Pt5ZnAl2 (Cmmm, orthorhombic) by TASK -> 589 nm reflectivity 56.44 %, 589 nm refractive index 3.628, Im(ñ) at 589 nm 3.450, 193 nm refractive index 1.765, Im(ñ) at 193 nm 1.589
Sc7BiO4Te8 (I4mm, tetragonal) by HLE17 -> density of states within about 0.4 eV of the Fermi energy 0.196 states/eV per atom
C10H6S2 (P-1, triclinic), under 4 GPa pressure by rVV10 -> calculated lowest direct band-gap energy E_dir 1.958 eV
W3VTe8 (P-6m2, hexagonal) by rev-vdW-DF2 -> volume per atom 26 Å³/atom